Calculated properties

We ran r2SCAN+rVV10 on a surface O atom (bonded to 3 Hf, and to Si of the adsorbate; 1.4 Å below the adsorbate-free surface's top heavy atom) beside reacted SiCl4 (split into Cl3Si (on Hf and O) and Cl (with no bond to the surface)) on hydroxyl-covered m-HfO2(-111) with terminal OH at 2.3/nm², bridging OH at 2.3/nm² and H2O at 2.3/nm² (coverage 0.76 per nm²) (remark: other products may be lower) and found that its min. O-Hf bond distance is 2.30 Å, its longest O–Hf bond is 2.32 Å and its oxygen–silicon bond distance to the adsorbate is 1.79 Å.